[LDA] BaPdAgSn2 in Cmme, iron atom occupying a palladium lattice site (FePd), substitution level 1/6: density of states within about 0.4 eV of the Fermi level = 0.550 states/eV per atom, spin polarisation near the Fermi level = -9.74 %, net spin moment of the cell = 2.035 μB, largest spin moment on one atom = 2.050 μB
[GGA-PBEsol] NbPt9Ga2 in P4/mmm, silicon atom occupying a gallium lattice site (SiGa), substitution level 1/4: density of states within about 0.4 eV of the Fermi level = 0.399 states/eV per atom
[GGA-PBEsol] Hf4N3 in R3m, niobium atom occupying a hafnium lattice site (NbHf) (site 2 of 4), substitution level 1/16: density of states within about 0.4 eV of the Fermi level = 0.430 states/eV per atom
[r²SCAN] Ag6GaAl in P4/mmm, Li substituting for Ag (next to 8 Ag and 4 Ga), 1 in 24: density of states within about 0.4 eV of the Fermi level = 0.282 states/eV per atom
[GGA-PBEsol] Fe3Pt4Ni in Pmma: density of states within about 0.4 eV of the Fermi level = 0.867 states/eV per atom, spin polarisation near the Fermi level = -32.21 %, largest spin moment on one atom = 3.015 μB
[HSE] Fe6Co3PtNi2 in P4/mmm: density of states within about 0.4 eV of the Fermi level = 0.283 states/eV per atom, spin polarisation near the Fermi level = -23.51 %, largest spin moment on one atom = 3.364 μB
[SG4] MgLa3In12 in P4/mmm, barium atom occupying a lanthanum lattice site (BaLa) (site 1 of 2), substitution level 1/6: density of states within about 0.4 eV of the Fermi level = 0.463 states/eV per atom
[r²SCAN] δ-tungsten mononitride in P-6m2, silver atom occupying a tungsten lattice site (AgW), substitution level 1/18: density of states within about 0.4 eV of the Fermi level = 0.382 states/eV per atom
[HSE] La2CoMnO6 (lanthanum cobalt manganese oxide) in R-3, indium atom occupying a manganese lattice site (InMn), substitution level 1/4: density of states within about 0.4 eV of the Fermi level = 0.011 states/eV per atom, net spin moment of the cell = 22 μB, largest spin moment on one atom = 3.130 μB
[r²SCAN] Ba2CuO3 in Immm, F substituting for O (next to 2 Cu), 1 in 15: density of states within about 0.4 eV of the Fermi level = 0.096 states/eV per atom
[r²SCAN] Zr4NiC3 in P6_3/mmc, chlorine atom occupying a carbon lattice site (ClC) (site 1 of 2), substitution level 1/18: density of states within about 0.4 eV of the Fermi level = 0.341 states/eV per atom
[BEEF-vdW] InGa2 in Fd-3m, mercury atom occupying an indium lattice site (HgIn), substitution level 1/8 (remark: doubtful): density of states within about 0.4 eV of the Fermi level = 0.468 states/eV per atom
[r²SCAN] Ca3Ni2Zn2Sb4 in P-3m1, neutral zinc on the calcium site (ZnCa) (9-fold site), supercell of 33 atoms: density of states within about 0.4 eV of the Fermi level = 0.484 states/eV per atom
[r²SCAN] Sc2InS4 in I4_1/amd: density of states within about 0.4 eV of the Fermi level = 0.397 states/eV per atom
[GGA-PBEsol] Ca5Au4In in P4/mmm, platinum atom occupying a gold lattice site (PtAu) (site 2 of 2), substitution level 1/16: density of states within about 0.4 eV of the Fermi level = 0.552 states/eV per atom
[SOGGA] SrMgCu10 in Pmmm: density of states within about 0.4 eV of the Fermi level = 0.352 states/eV per atom
[r²SCAN] Ta2Te3, sheet (remark: doubtful): density of states within about 0.4 eV of the Fermi level = 0.346 states/eV per atom
[r2SCAN+SOC] LaYBi in I4/mmm, zirconium atom occupying a lanthanum lattice site (ZrLa), substitution level 1/10: density of states within about 0.4 eV of the Fermi level = 0.895 states/eV per atom
[HSE12s] hP12-WB2 in P63/mmc, Bi substituting for W, 1 in 16: density of states within about 0.4 eV of the Fermi level = 0.231 states/eV per atom
[MS1] In7N3P3As in Cm, Si substituting for P (site 1 of 3), 1 in 6: density of states within about 0.4 eV of the Fermi level = 0.087 states/eV per atom
[optB88-vdW] CaRh2Si2 in I4/mmm, germanium atom occupying a silicon lattice site (GeSi), substitution level 1/10: density of states within about 0.4 eV of the Fermi level = 0.351 states/eV per atom
[r²SCAN] Ta5Nb7 in Cmmm: density of states within about 0.4 eV of the Fermi level = 1.336 states/eV per atom
[r²SCAN] MgGa in P-6m2: density of states within about 0.4 eV of the Fermi level = 0.323 states/eV per atom
[HSEsol] Ti4SiN2 in Cmcm: density of states within about 0.4 eV of the Fermi level = 0.372 states/eV per atom